Computed values

We ran HSE06 on Si• with Ge, O and Si back bonds near the interface of HfO₂/SiO₂ on Si₀.₇₅Ge₀.₂₅(001) coherently strained to Si (0.6 Å into the Si0.75Ge0.25 from interface 1, the upper (001) face of Si0.75Ge0.25 against SiO2, total charge 0, reaction: Si• + H2 → Si-H + H) (remark: one path at one site in one model; this method missed its lab check) and found that its reaction energy referenced to isolated reactants, with the products fully separated is 1.02 eV.